1. RbCuGaSb2O8 (P42/m): r2SCAN meta-GGA computed band gap 0.99 eV
2. Y6MoO12 (R-3): r2SCAN meta-GGA computed band gap 2.63 eV